DFT results

HSE06@PBE run on KCNS, (010) film, about 13 Å thick, with O for the outermost S finished: computed energy band gap = 5.32 eV
HSEsol run on AgZn4 (space group C2/m) finished: computed energy band gap = 0.00 eV
GW (G0W0 from r2SCAN) run on Al2SbP (space group P-4m2) finished: computed energy band gap = 1.46 eV
r2SCAN meta-GGA run on cobalt monoboride (CoB) (space group Cmcm) finished: computed energy band gap = 0.00 eV [expt.: CoB (Pnma): band gap = 0 eV (a metal, no gap)]
r2SCAN+D3(BJ) run on TiSn2S2Se4 (space group C2/m), free-standing 2D crystal, 1 layer finished: computed energy band gap = 0.26 eV
HSE06 hybrid DFT run on CuInSnTe4 (space group I-4) finished: computed energy band gap = 1.16 eV
r2SCAN meta-GGA run on V5Ru6Zn (space group Cmmm) finished: computed energy band gap = 0.00 eV
HSE06 hybrid DFT run on Co2ZrTi2Ge4 (space group C2/m) finished: computed energy band gap = 0.00 eV